DFT results

With HSEsol, we obtain for the (10$\bar{1}$1) surface of trigonal Mg$_2$In$_7$ (space group P$\bar{3}$1m) (8.4 Å film) (remark: doubtful: it includes the strain energy of another functional's geometry) a surface energy γ of 0.4 J m⁻².

With hybrid DFT (HSE06), we obtain for tantalum substituting for niobium (TaNb) in cubic NbRuCo$_4$ (space group F$\bar{4}$3m) (1 in 4) (remark: doubtful: it includes the strain energy of another functional's geometry) a substitutional energy of -0.1 eV.

With BLYP, we obtain for a neutral Ca vacancy (site 1 of 2) in Ca2HfZrSb4 (space group P2/m) (32-atom cell, from the pure elements) (remark: doubtful: it includes the strain energy of another functional's geometry) a formation energy of 2.7 eV.

With B1WC, we obtain for chalcopyrite CdGeAs$_2$ (remark: doubtful: the run may have ended in a false, metastable or unconverged electronic or spin state) a theoretical gap between the highest occupied and lowest unoccupied levels of 0.199 eV.

Calculations on a neutral Hg vacancy in CsRbHgSn (space group Amm2) (32-atom cell, from the pure elements) with DFT (r2SCAN) yield a formation energy of 1.4 eV.

Calculations on tetragonal CaMg$_2$ZnN (space group P4/mmm) with PET-MAD-S 1.6 (machine-learned potential) yield a shear modulus (VRH average) of 47.09 GPa, a Young's modulus (Voigt–Reuss–Hill average) of 114.2 GPa, a maximum phonon frequency at Γ (simulation cell) of 481.4 cm⁻¹, a ν$_{VRH}$ of 0.213, a speed of sound (longitudinal, polycrystalline) of 6.397 km/s and a v$_t$ (polycrystal) of 3.863 km/s.

Calculations on Si substituting for Al (next to 3 As and 1 P) in Al6PAs5 (space group C222) (1 in 12) with DFT (LDA) yield a theoretical widest DOS gap near the Fermi level E$_F$ of 1.177 eV and a theoretical gap between the highest occupied and lowest unoccupied levels of 0.000 eV.

With HISS, we obtain for RhCo3Ni2Al6 (space group Fmmm) a density of electronic states g(E) within roughly 0.4 eV on either side of the Fermi level of 0.193 states/eV per atom, a spin polarization near E$_F$ of 15.49 % and a largest local magnetic moment (spin contribution) of 1.537 Bohr magnetons.

Calculations on the (11$\bar{2}$0) surface of rhombohedral Co$_2$Ag$_2$Cu (space group R3m) (5.3 Å film) with DFT-PBEsol yield a work function φ of 4.4 eV.

With rev-vdW-DF2, we obtain for a sheet of WReS4 (space group P-1) (1 layer) an E$_{vac}$ − E$_{VBM}$ of 5.9 eV.

With hybrid DFT (HSE06), we obtain for Au substituting for Ag in Ag2HgSnS2Te2 (space group Fmm2) (1 in 8) (remark: doubtful: it includes the strain energy of another functional's geometry) a substitutional energy of 0.3 eV.

Calculations on hexagonal Sr$_6$RhSb$_2$ (space group P$\bar{6}$2m) with hybrid DFT (HSE06) yield a theoretical E$_{gap}$ of 0.0 eV.

With DFT (LDA), we obtain for the (0 0 1) surface of monoclinic Ca$_4$Rh$_2$Zn$_3$ (space group C2/m) (13.1 Å film) (remark: doubtful) a density of electronic states g(E) within roughly 0.2 eV on either side of the Fermi level of 0.591 states/eV per atom.

With DFT (r2SCAN), we obtain for a slab model of the (100) surface of SrRhZn (about 9 Å thick (on the ordered crystal's own axes), with Cu for the outermost Rh) (remark: doubtful) a density of electronic states g(E) within roughly 0.2 eV on either side of the Fermi level of 0.604 states/eV per atom.

Calculations on nitrogen substituting for carbon ($\mathrm{N_{C}}$) (next to 3 Hf and 3 V) in trigonal Hf$_2$VC$_3$ (space group P$\bar{3}$m1) (1 in 12) with LAK (remark: doubtful: it includes the strain energy of another functional's geometry) yield a substitutional energy of -1.7 eV.

With DFT (r2SCAN), we obtain for the (1 1 0) surface of orthorhombic TiAu$_2$Zn$_2$ (space group Cmcm) (8.2 Å film) a work function φ of 4.3 eV.